BeHg₂Te₄Zn [R3m] was studied in DFT-r2SCAN, where its electron effective mass equals 0.05 m0.

Within SG4, I₆SrTh [R3̄] is found to have an electron effective mass of 1.54 m0.

Within HSE03+SOC, AlInF4 [C2/c] is found to have an electron effective mass of 0.72 m0.

KLi2F3 [I4/mmm] was studied in DFT (LDA), where its electron effective mass equals 0.61 m0.

Within HSE06+D3(BJ), FHOTh [R3̄m] (remark: doubtful) is found to have an electron effective mass of 2.93 m0.

GaInO₆Sc₂ [P3̄m1] was studied in DFT-PBEsol, where its electron effective mass equals 0.29 m0.

Within DFT-r2SCAN, S₅SeTi₂Zr [Cm] (remark: doubtful: the gap is so narrow that the bands may be inverted) is found to have an electron effective mass of 0.66 m0.

Within vdW-DF-C09, La3YS8 [P1] is found to have an electron effective mass of 0.44 m0.